Calculated properties

Compound, Space group, Case, Theory, Remark, Result
"initially bare Ru(0001), after adsorbing 11.9 F per nm²", -, "reaction HF(g) → F(surface) + 1/2 H2(g), 0.76 nm² cell", RPBE//r2SCAN+rVV10, r2SCAN+rVV10 missed its lab check, "avg. reaction energy, zero to current coverage 0.16 eV"
breakup of the free negative ion TaCl⁻ into atomic tantalum and Cl⁻, -, -, ωB97M-V//ωB97X-D3(BJ), not checked against measurements; an atom's spin-orbit lowering may be too small, reaction energy for dissociation at 0 K 1.82 eV
amorphous In-Ga-Zn oxide (In:Ga:Zn = 1:2:1), -, "O vacancy holding one H (charge 0; as H on metal; the missing O was bonded to 1 In and 2 Ga; nearest metals In at 1.5 Å, Ga at 1.8 Å, Zn at 2.3 Å, Ga at 2.8 Å and Zn at 3.7 Å)", r2SCAN, not checked against measurements; a learned potential made the glass; this form is never the stable one in HSE06, "standard deviation of the full EPR spectrum due to In, Ga and H hyperfine splittings 309.3 mT; standard deviation σ of the entire In, Ga and H hyperfine pattern in ESR after removing the nucleus with the largest contribution 18.8 mT; PR_spin (fraction of cell, ≈170 atoms) 0.051"
the gas-phase dissociative ionization e⁻ + Hf(SiH3)Cl3 → Hf(SiH3)Cl2 + Cl⁺ + 2 e⁻, -, -, r2SCAN-D4//ωB97X-D3(BJ), not checked against measurements, thermochemical onset at 0 K 18.50 eV
Mo, Im-3m, "solute Ru on the (110) surface, unreconstructed, with the step along [1-11], on the vicinal (5 4 -1) surface with terraces 11.5 Å wide, one Ru per 8.1 Å of step, with Ru as an adatom on the terrace", r2SCAN+rVV10 on rescaled PBEsol geometries, -, local magnetic moment on Ru 0.0 μB
"H-saturated Si(100)-2×1 (two H per dimer, one on each Si)", -, "band of the bend of SiH bonded to three Si (4 modes per cell) at the reacting site before the step Si-H* + MoO2Cl2 → Si-MoO2Cl* + HCl, 1.2 nm² cell", r2SCAN+rVV10, -, minimum harmonic wavenumber among the band's modes 613 cm-1; ω_harm (highest mode of the band) 621 cm-1
NH2* → NH* + H* step on an Rh(111) surface pre-dosed with 6.0 NH per nm², -, 1.01 nm² cell, RPBE//rev-vdW-DF2, -, "barrier height from the adsorbed reactant to the transition state 1.38 eV; transition-state energy relative to the separately adsorbed products 1.25 eV; ΔΔE_TS (covered − clean, each vs. gas phase) 0.87 eV"
"SiH2Cl2/a-InGaZnO4, clean amorphous surface", -, "coverage 0.86 per nm², reacted: split into SiH2Cl (on O and Zn) and Cl (on Ga), 1 Si-Cl bond opened", HSE06-D3//r2SCAN+rVV10, "not checked against measurements; one small patch, and a learned potential made the glass; other products may be lower", E_ads for reactive adsorption from the gas phase (negative if exothermic) -3.03 eV
regular Si-Si bond near the interface of SiO2 on relaxed Si0.25Ge0.75(001), -, "0.7 Å into the Si0.25Ge0.75 from interface 2, total charge 0, reaction: Si-Si + H2 → Si-H + H-Si", r2SCAN+rVV10, one path at one site in one model; not checked against measurements, total-energy change from initial to final state -0.39 eV
Al(C2H5)Cl2* → AlCl2* + C2H5* on Al-terminated θ-CuAl2(001), -, -, harmonic transition-state theory on r2SCAN+rVV10//rev-vdW-DF2, the same calculation in rev-vdW-DF2 missed its lab check on barriers, "log10(k1/s⁻¹), forward step, T = 200 °C 5.6; log10(k1/s⁻¹), forward step, T = 300 °C 6.7; log10(k1/s⁻¹), forward step, T = 400 °C 7.5; log10 of the reverse rate coefficient in s⁻¹ per surface site at 300 °C, for unit coverages of the reacting species 8.7; log10 γ at 300 °C, γ = reaction probability per gas-surface collision 0.0"
Σ5 (310)[001] symmetric tilt grain boundary in rock-salt TiN, -, -, RPBE, not checked against measurements, work of separation per unit area 1.23 J m-2
amorphous SiO2 surface model (OH coverage = 4.1 nm⁻²), -, "band of the bend of OH bonded to Si (mixed with the Si-O stretch of OH bonded to Si; motion of the slab's own bonds; the 3rd highest in wavenumber of 3 such; one mode per cell) at the reacting site before the step O-H* + O-SiMe2(NMe2)* → (O)2SiMe2* + HNMe2 (earlier: SiMe2(NMe2)2 binds at O-H and loses NMe2 as HNMe2), 1.5 nm² cell", r2SCAN+rVV10, "such values missed their lab check in r2SCAN+rVV10; one small patch, and a learned potential made the glass", harmonic wavenumber 1046 cm-1